First-principles data

## BaIn4Ga3 (P4/mmm), neutral gallium vacancy (8-fold site), simulation box of 32 atoms
DFT-PBEsol results
electronic density of states near the Fermi level (within about 0.4 eV): 0.333 states/eV per atom

## TmFe4Si2 (P42/mnm)
DFT-HSE06 results
electronic density of states near the Fermi level (within about 0.4 eV): 0.379 states/eV per atom
DOS spin polarization near EF: -17.76 %
highest spin moment of any atom: 2.751 μ_B

## kotulskite (PdTe) (P63/mmc), magnesium incorporated on the palladium sublattice, sublattice concentration 1/16
optB88-vdW results
electronic density of states near the Fermi level (within about 0.4 eV): 0.524 states/eV per atom

## Y6C2N (C2/m), neutral yttrium vacancy (next to 3 C), simulation box of 36 atoms
DFT (LDA) results
remark: doubtful: the average over energy may be far from the value at the Fermi level itself, and can even change the other way
electronic density of states near the Fermi level (within about 0.4 eV): 0.820 states/eV per atom